Calculated properties

Crystal	Case	Functional	Remark	Result
gaseous MgI(NH2)⁻	doublet, anion of: amidoiodomagnesium	ωB97X-D3(BJ)	-	zero-point energy 0.661 eV; lowest harmonic wavenumber 96 cm-1; highest harmonic wavenumber 3640 cm-1
gaseous 1,3-C4H6	name: 1,3-butadiene	ωB97X-D3(BJ)	-	zero-point energy 2.336 eV
gaseous TaCl5(NH3)⁺	doublet, cation of: amminepentachlorotantalum	ωB97X-D3(BJ)	-	zero-point energy 1.269 eV
gaseous TaH2Cl2	name: dichlorodihydridotantalum	ωB97X-D3(BJ)	-	zero-point energy 0.400 eV; lowest harmonic wavenumber 80 cm-1; highest harmonic wavenumber 1957 cm-1
gaseous Te(tBu)2	name: bis(tert-butyl)tellurium	ωB97X-D3(BJ)	-	zero-point energy 6.666 eV
gaseous Ta(NtBu)F2	name: (tert-butylimido)difluorotantalum	ωB97X-D3(BJ)	-	zero-point energy 3.561 eV
gaseous CFClBr⁺	singlet, cation of: bromochlorofluoromethyl radical	ωB97X-D3(BJ)	-	zero-point energy 0.269 eV
gaseous Rh(EtCp)⁺	doublet, cation of: (ethylcyclopentadienyl)rhodium	ωB97X-D3(BJ)	-	zero-point energy 3.827 eV
gaseous Ag(dmae)	name: (2-dimethylaminoethoxo)silver	ωB97X-D3(BJ)	-	zero-point energy 3.925 eV
gaseous Co(SiCl3)⁻	quartet, anion of: (trichlorosilyl)cobalt	ωB97X-D3(BJ)	a ground state's spin is unsure	zero-point energy 0.138 eV; lowest harmonic wavenumber 67 cm-1; highest harmonic wavenumber 472 cm-1
gaseous VO(OiPr)	name: isopropoxooxovanadium	ωB97X-D3(BJ)	-	zero-point energy 2.756 eV
gaseous Mo(O2CH)2⁺	quartet, cation of: bis(formato)molybdenum	ωB97X-D3(BJ)	-	zero-point energy 1.316 eV
gaseous AlH2(NH2)	name: amidodihydridoaluminium	ωB97X-D3(BJ)	-	zero-point energy 1.064 eV; lowest harmonic wavenumber 429 cm-1; highest harmonic wavenumber 3701 cm-1
gaseous ZnMe(iPr)	name: isopropyl(methyl)zinc	ωB97X-D3(BJ)	-	zero-point energy 3.497 eV
gaseous HfF4(C2H4)	name: (ethylene)tetrafluorohafnium	ωB97X-D3(BJ)	-	zero-point energy 1.678 eV
gaseous SiH2Cl⁻	singlet, anion of: chlorosilyl radical	ωB97X-D3(BJ)	-	zero-point energy 0.416 eV
gaseous NEt⁻	doublet, anion of: ethylnitrene	ωB97X-D3(BJ)	-	zero-point energy 1.716 eV; lowest harmonic wavenumber 252 cm-1; highest harmonic wavenumber 3096 cm-1
gaseous HfCp(NH2)2⁺	singlet, cation of: diamido(cyclopentadienyl)hafnium	ωB97X-D3(BJ)	-	zero-point energy 3.673 eV
gaseous AgF2⁻	singlet, anion of: silver difluoride	ωB97X-D3(BJ)	-	zero-point energy 0.069 eV
gaseous BCl2(AsH3)⁻	singlet, anion of: (arsine)dichloroboron	ωB97X-D3(BJ)	-	zero-point energy 0.736 eV; lowest harmonic wavenumber 13 cm-1; highest harmonic wavenumber 2294 cm-1
gaseous Mo(OMe)4	name: tetramethoxomolybdenum	ωB97X-D3(BJ)	a ground state's spin is unsure	zero-point energy 4.585 eV
gaseous Ni(vtms)(CO)2	name: dicarbonyl(vinyltrimethylsilane)nickel	ωB97X-D3(BJ)	-	zero-point energy 4.696 eV
gaseous C2F3I⁺	doublet, cation of: trifluoroiodoethylene	ωB97X-D3(BJ)	-	zero-point energy 0.541 eV; lowest harmonic wavenumber 114 cm-1; highest harmonic wavenumber 1615 cm-1
gaseous AlCl(SMe)	name: chloro(methanethiolato)aluminium	ωB97X-D3(BJ)	-	zero-point energy 1.119 eV; lowest harmonic wavenumber 75 cm-1; highest harmonic wavenumber 3190 cm-1
gaseous Si(OMe)3(OPh)	name: trimethoxy(phenoxy)silane	ωB97X-D3(BJ)	-	zero-point energy 6.161 eV
gaseous BiF3⁺	doublet, cation of: bismuth trifluoride	ωB97X-D3(BJ)	-	zero-point energy 0.135 eV
gaseous Ir(MeCp)(C2H4)	name: (ethylene)(methylcyclopentadienyl)iridium	ωB97X-D3(BJ)	-	zero-point energy 4.524 eV
gaseous Rh(C5Me5)	name: (pentamethylcyclopentadienyl)rhodium	ωB97X-D3(BJ)	-	zero-point energy 6.051 eV
gaseous InH2Cl⁺	doublet, cation of: chlorodihydridoindium	ωB97X-D3(BJ)	-	zero-point energy 0.252 eV
gaseous Ge(NHMe)(NEtMe)⁻	doublet, anion of: (ethylmethylamido)(methylamido)germanium	ωB97X-D3(BJ)	the ion is at best metastable	zero-point energy 4.432 eV
gaseous GaMe2(nBu)	name: butyldimethylgallium	ωB97X-D3(BJ)	-	zero-point energy 5.293 eV
gaseous SiF(NMe2)	name: (dimethylamido)fluorosilicon	ωB97X-D3(BJ)	-	zero-point energy 2.348 eV